DFT results

formula  space group  system  theory  remark  result
baddeleyite-type hafnia  -  O–O complex (O(i)–O(i)), charge -2, C1 symmetry, local vibrational mode: the only one, mainly a stretch of O-O  r2SCAN  its lab check passed, but had no case like this  ¹⁶O → ¹⁸O isotope shift of the harmonic frequency (both defect O atoms substituted) -52.8 cm-1
monoclinic zirconium dioxide  P21/c  H–C complex (H(i)–C(O)), charge +1, at a 3-fold site of O, C1 symmetry, local vibrational mode: the 2nd highest of 3, a bend or wag of H across its bond to C  r2SCAN  -  change in harmonic wavenumber upon deuteration at the defect's H site -349.3 cm-1; H/D wavenumber ratio in the harmonic approximation on deuteration of the defect 1.341; harmonic isotopic shift Δν relative to ¹²C on ¹³C labeling of the defect's C atom -2.9 cm-1; change in harmonic vibrational frequency on ¹⁸O labelling of one ¹⁶O lying 1.50 Å from the C of the defect -3.2 cm-1
diamond cubic Si  Fd-3m  Sb on Si's site next to interstitial C, charge -1, Cs symmetry, local vibrational mode: the highest of 3  r2SCAN  -  harmonic isotopic shift Δν relative to ¹²C on ¹³C labeling of the defect's C atom -33.1 cm-1
wurtzite GaN  P63mc  B on Ga's site next to Zn on Ga's site, charge -1, C1 symmetry, local vibrational mode: the 6th highest of 8, in a phonon gap  r2SCAN  its lab check passed, but had no case like this  harmonic vibrational frequency shift on substituting ¹⁰B for the defect's ¹¹B 4.2 cm-1
4H-silicon carbide  P63mc  O–O complex (O(i)–O(i)), 4H polytype, charge 0, Cs symmetry, local vibrational mode: the 3rd highest of 4, mostly of atoms other than the defect's O and O  r2SCAN  may lie within the host's longitudinal optical band  Δν_harm (¹²C→¹³C, one C at 1.39 Å from defect O) -28.5 cm-1
CuAu-type In0.5Ga0.5As  -  H–vacancy complex (H(i)–V(As)), In and Ga in alternate (001) planes (the real alloy is mostly random), charge 0, Cs symmetry, local vibrational mode: the highest of 3, mainly a stretch of Ga-H  r2SCAN  the structure may be metastable in r2SCAN  change in harmonic wavenumber upon deuteration at the defect's H site -542.2 cm-1; H/D wavenumber ratio in the harmonic approximation on deuteration of the defect 1.405
α-Al2O3  R-3c  C on Al's site next to F on O's site, charge 0, C1 symmetry, local vibrational mode: the 2nd highest of 2  r2SCAN  its lab check passed, but had no case like this; may lie within the host's longitudinal optical band  change in harmonic vibrational frequency on ¹⁸O labelling of a neighbouring ¹⁶O atom -4.9 cm-1
beta-silicon nitride  P63/m  C incorporated on the N sublattice (CN), charge -1, Cs symmetry, local vibrational mode: the only one  r2SCAN  may lie within the host's longitudinal optical band  harmonic isotopic shift Δν relative to ¹²C on ¹³C labeling of the defect's C atom -32.8 cm-1; harmonic frequency shift on substituting ³⁰Si for ²⁸Si at a neighboring site 1.73 Å from the defect C atom -3.3 cm-1
alpha-quartz SiO2  P3221  C on Si's site, charge 0, C2 symmetry, local vibrational mode: the 5th highest of 6, in a phonon gap  r2SCAN  its lab check passed, but had no case like this  harmonic isotopic shift Δν relative to ¹²C on ¹³C labeling of the defect's C atom -7.9 cm-1
bixbyite In2O3  Ia-3  vacancy of In next to interstitial H, charge -2, C1 symmetry, local vibrational mode: the 3rd highest of 3, a bend or wag of H across its bond to O  r2SCAN  -  change in harmonic vibrational frequency on ¹⁸O labelling of one ¹⁶O lying 0.99 Å from the H of the defect -4.6 cm-1
2H-tungsten diselenide  -  H interstitial (H(i)), 2H polytype, at the measured lattice, charge +1, D3h symmetry, local vibrational mode: the 2nd highest of 2  r2SCAN  -  change in harmonic wavenumber upon deuteration at the defect's H site -229.1 cm-1; H/D wavenumber ratio in the harmonic approximation on deuteration of the defect 1.408
aluminum nitride  -  H–B complex (H(i)–B(Al)), charge +1, Cs symmetry, local vibrational mode: the highest of 3, mainly a stretch of N-H  r2SCAN  -  change in harmonic wavenumber upon deuteration at the defect's H site -960.5 cm-1; H/D wavenumber ratio in the harmonic approximation on deuteration of the defect 1.374; ν_harm(¹⁵N) − ν_harm(¹⁴N) for substitution of one N at a distance of 1.01 Å from the defect H -6.7 cm-1
β-gallium(III) oxide  -  H interstitial (H(i)), charge +1, Cs symmetry, local vibrational mode: the 2nd highest of 3, a bend or wag of H across its bond to O  r2SCAN  -  change in harmonic wavenumber upon deuteration at the defect's H site -386.3 cm-1; H/D wavenumber ratio in the harmonic approximation on deuteration of the defect 1.383; change in harmonic vibrational frequency on ¹⁸O labelling of one ¹⁶O lying 1.06 Å from the H of the defect -1.9 cm-1
rhombohedral LAO  R-3c  H–vacancy complex (H(i)–V(O)), charge +1, C2 symmetry, local vibrational mode: the highest of 3  r2SCAN  the H fills the vacancy; rough, as the stretch pulls hard on its neighbours  change in harmonic wavenumber upon deuteration at the defect's H site -310.9 cm-1; H/D wavenumber ratio in the harmonic approximation on deuteration of the defect 1.359
wurtzite ZnO  P63mc  vacancy of Zn next to interstitial H, charge -1, Cs symmetry, local vibrational mode: the highest of 5 found about its light atoms, mainly a stretch of O-H  r2SCAN  further local modes may be missing  change in harmonic wavenumber upon deuteration at the defect's H site -946.3 cm-1; H/D wavenumber ratio in the harmonic approximation on deuteration of the defect 1.373; change in harmonic vibrational frequency on ¹⁸O labelling of one ¹⁶O lying 0.98 Å from the H of the defect -11.5 cm-1
zincblende Si0.5Ge0.5  F-43m  H–H complex (H(i)–H(i)), an ordered alloy, charge 0, C2v symmetry, local vibrational mode: the highest of 4, mainly a stretch of H-H  r2SCAN  -  harmonic isotopic wavenumber shift for H → D substitution at both H sites of the defect -1139.8 cm-1; harmonic H/D frequency ratio with both H atoms of the defect replaced by D 1.414